formula & functional & remark & result \\
\hline
oxygen adsorbed on Cr(110) strained by +1% & PET-MAD (a learned potential) & unreliable for Cr and the heavier lanthanides & O adsorption energy at 1/4 ML -5.62 eV; O adsorption energy from 1/4 to 1/2 ML -4.75 eV; O adsorption energy from 1/2 to 1 ML -4.03 eV; upright O vibration at 1/4 ML 522 cm⁻¹ \\
O on Ir–Pt–Ir(111) & PET-MAD (a learned potential) & - & O adsorption energy at 1/4 ML -3.27 eV; O adsorption energy from 1/4 to 1/2 ML -2.67 eV; O adsorption energy from 1/2 to 1 ML -1.06 eV; upright O vibration at 1/4 ML 533 cm⁻¹ \\
O on Al–Ru–Al(111) & PET-MAD (a learned potential) & - & O adsorption energy at 1/4 ML -5.47 eV; O adsorption energy from 1/4 to 1/2 ML -5.60 eV; O adsorption energy from 1/2 to 1 ML -6.16 eV; upright O vibration at 1/4 ML 381 cm⁻¹ \\
oxygen adsorbed on V(110) strained by -2% & BEEF-vdW (VASP, free layers: 2, k points: 12, layers: 4) & - & O adsorption energy at 1/4 ML -4.82 eV; O adsorption energy from 1/4 to 1/2 ML -4.15 eV; O adsorption energy from 1/2 to 1 ML -3.11 eV; change in work function at 1/4 ML -0.06 eV; upright O vibration at 1/4 ML 498 cm⁻¹ \\